Simulation summary

Calculations on NaCu3Te2 in #166 with r²SCAN shifted to the HSE06 gap yield a refractive index extrapolated to infinite wavelength of 3.14, an electronic dielectric constant of 9.88, a real refractive index (589 nm) of 3.62, a long-wavelength birefringence of 0.116, a refractive-index anisotropy at 589 nm of 0.007 and a threshold energy for direct absorption of 1 per micrometer of 1.10 eV.
With r²SCAN+rVV10 shifted to the HSE06 gap, we obtain for SBr4 in #40 a refractive index extrapolated to infinite wavelength of 2.56, an electronic dielectric constant of 6.55, a real refractive index (589 nm) of 2.92, a long-wavelength birefringence of 0.631, a refractive-index anisotropy at 589 nm of 0.882 and a νd of 4.6.
Calculations on Gd4GaSbS9 in #41 with r²SCAN shifted to the HSE06 gap yield a refractive index extrapolated to infinite wavelength of 2.65, an electronic dielectric constant of 7.00, a real refractive index (589 nm) of 2.83, a long-wavelength birefringence of 0.118, a refractive-index anisotropy at 589 nm of 0.155 and a νd of 11.
With r²SCAN shifted to the HSE06 gap, we obtain for SrMoO3(SeO3) in #2 a refractive index extrapolated to infinite wavelength of 2.03, an electronic dielectric constant of 4.10, a real refractive index (589 nm) of 2.09, a long-wavelength birefringence of 0.128, a refractive-index anisotropy at 589 nm of 0.154 and a νd of 22.
Calculations on BaCuPaS4 in #11 with r²SCAN shifted to the HSE06 gap yield a refractive index extrapolated to infinite wavelength of 2.92, an electronic dielectric constant of 8.54, a real refractive index (589 nm) of 3.16, a long-wavelength birefringence of 0.344, a refractive-index anisotropy at 589 nm of 0.558 and a threshold energy for direct absorption of 1 per micrometer of 1.60 eV.
Calculations on Tl2PbNiF6 in #59 with r²SCAN+U shifted to the HSE06 gap yield a refractive index extrapolated to infinite wavelength of 1.84, an electronic dielectric constant of 3.38, a real refractive index (589 nm) of 1.88, a long-wavelength birefringence of 0.003, a refractive-index anisotropy at 589 nm of 0.002 and a νd of 29.
Calculations on Ba3BiI3 in #221 with r²SCAN+rVV10 shifted to the HSE06 gap yield a refractive index extrapolated to infinite wavelength of 2.35, an electronic dielectric constant of 5.51, a real refractive index (589 nm) of 2.33, a threshold energy for direct absorption of 1 per micrometer of 1.31 eV, a calculated absorption onset energy minus bandgap of 0.01 eV and a threshold energy for direct absorption of 10 per micrometer of 1.84 eV.
With r²SCAN+rVV10 shifted to the HSE06 gap, we obtain for LiTlUTe3 in #63 a refractive index extrapolated to infinite wavelength of 2.89, an electronic dielectric constant of 8.37, a real refractive index (589 nm) of 2.98, a long-wavelength birefringence of 0.225, a refractive-index anisotropy at 589 nm of 0.988 and a threshold energy for direct absorption of 1 per micrometer of 1.73 eV.
With r²SCAN+rVV10 shifted to the HSE06 gap, we obtain for Na2SrBr2Cl2 in #12 a refractive index extrapolated to infinite wavelength of 1.66, an electronic dielectric constant of 2.75, a real refractive index (589 nm) of 1.68, a long-wavelength birefringence of 0.036, a refractive-index anisotropy at 589 nm of 0.039 and a νd of 39.
With r²SCAN+rVV10 shifted to the HSE06 gap, we obtain for Ra2Cu2NpSe5 in #12 a refractive index extrapolated to infinite wavelength of 2.72, an electronic dielectric constant of 7.41, a real refractive index (589 nm) of 2.66, a long-wavelength birefringence of 0.327, a refractive-index anisotropy at 589 nm of 0.664 and a threshold energy for direct absorption of 1 per micrometer of 1.54 eV.
With r²SCAN shifted to the HSE06 gap, we obtain for freieslebenite AgPbSbS3 a refractive index extrapolated to infinite wavelength of 3.29, an electronic dielectric constant of 10.9, a real refractive index (589 nm) of 4.03, a long-wavelength birefringence of 0.136, a refractive-index anisotropy at 589 nm of 0.371 and a threshold energy for direct absorption of 1 per micrometer of 1.46 eV.
Calculations on TiTe5 in #8 with r²SCAN+rVV10 shifted to the HSE06 gap yield a refractive index extrapolated to infinite wavelength of 5.40, an electronic dielectric constant of 29.2, a real refractive index (589 nm) of 3.47, a long-wavelength birefringence of 3.186, a refractive-index anisotropy at 589 nm of 0.531 and a threshold energy for direct absorption of 1 per micrometer of 0.73 eV.
With r²SCAN shifted to the HSE06 gap, we obtain for LuGaO3 in #185 a refractive index extrapolated to infinite wavelength of 1.93, an electronic dielectric constant of 3.71, a real refractive index (589 nm) of 1.96, a long-wavelength birefringence of 0.005, a refractive-index anisotropy at 589 nm of 0.004 and a νd of 46.
Calculations on RbNa3Li12Si4O16 in #87 with r²SCAN shifted to the HSE06 gap yield a refractive index extrapolated to infinite wavelength of 1.58, an electronic dielectric constant of 2.50, a real refractive index (589 nm) of 1.59, a long-wavelength birefringence of 0.008, a refractive-index anisotropy at 589 nm of 0.009 and a νd of 67.
With r²SCAN shifted to the HSE06 gap, we obtain for LaZn3As3 in #194 a refractive index extrapolated to infinite wavelength of 3.50, an electronic dielectric constant of 12.3, a real refractive index (589 nm) of 4.49, a long-wavelength birefringence of 0.024, a refractive-index anisotropy at 589 nm of 0.485 and a threshold energy for direct absorption of 1 per micrometer of 1.45 eV.
With r²SCAN+rVV10 shifted to the HSE06 gap, we obtain for Sm6NiBr10 in #2 a refractive index extrapolated to infinite wavelength of 2.82, an electronic dielectric constant of 7.98, a real refractive index (589 nm) of 1.99, a long-wavelength birefringence of 0.229, a refractive-index anisotropy at 589 nm of 0.310 and a threshold energy for direct absorption of 1 per micrometer of 0.72 eV.
With r²SCAN shifted to the HSE06 gap, we obtain for Li2Pb2CuB4O10 in #15 a refractive index extrapolated to infinite wavelength of 1.77, an electronic dielectric constant of 3.15, a real refractive index (589 nm) of 1.80, a long-wavelength birefringence of 0.064, a refractive-index anisotropy at 589 nm of 0.068 and a νd of 42.
Calculations on NaLi2I2Br in #36 with r²SCAN shifted to the HSE06 gap + SOC yield a refractive index extrapolated to infinite wavelength of 1.72, an electronic dielectric constant of 2.96, a real refractive index (589 nm) of 1.76, a long-wavelength birefringence of 0.012, a refractive-index anisotropy at 589 nm of 0.014 and a νd of 29.
Calculations on RbCeTeS in R3m with r²SCAN+rVV10 shifted to the HSE06 gap yield a refractive index extrapolated to infinite wavelength of 2.19, an electronic dielectric constant of 4.79, a real refractive index (589 nm) of 2.31, a long-wavelength birefringence of 0.103, a refractive-index anisotropy at 589 nm of 0.141 and a threshold energy for direct absorption of 1 per micrometer of 2.48 eV.
Calculations on C6H8Cl4N4Pt in #15 with r²SCAN+rVV10 shifted to the HSE06 gap yield a refractive index extrapolated to infinite wavelength of 1.87, an electronic dielectric constant of 3.48, a real refractive index (589 nm) of 1.92, a long-wavelength birefringence of 0.115, a refractive-index anisotropy at 589 nm of 0.139 and a νd of 20.
Calculations on Tl2AgBr2Cl in #36 with r²SCAN+rVV10 shifted to the HSE06 gap yield a refractive index extrapolated to infinite wavelength of 2.17, an electronic dielectric constant of 4.69, a real refractive index (589 nm) of 2.27, a long-wavelength birefringence of 0.001, a refractive-index anisotropy at 589 nm of 0.001 and a νd of 14.
With r²SCAN+rVV10 shifted to the HSE06 gap, we obtain for CsCrP2O2Se4S in #5 a refractive index extrapolated to infinite wavelength of 3.13, an electronic dielectric constant of 9.78, a real refractive index (589 nm) of 2.43, a long-wavelength birefringence of 1.741, a refractive-index anisotropy at 589 nm of 0.629 and a threshold energy for direct absorption of 1 per micrometer of 0.94 eV.
Calculations on C5H8N2O in #2 with r²SCAN+rVV10 shifted to the HSE06 gap yield a refractive index extrapolated to infinite wavelength of 1.62, an electronic dielectric constant of 2.62, a real refractive index (589 nm) of 1.64, a long-wavelength birefringence of 0.249, a refractive-index anisotropy at 589 nm of 0.264 and a νd of 54.
With r²SCAN+rVV10 shifted to the HSE06 gap, we obtain for Ba5Ga4Te4S7 in Imm2 a refractive index extrapolated to infinite wavelength of 2.44, an electronic dielectric constant of 5.96, a real refractive index (589 nm) of 2.66, a long-wavelength birefringence of 0.203, a refractive-index anisotropy at 589 nm of 0.378 and a threshold energy for direct absorption of 1 per micrometer of 2.28 eV.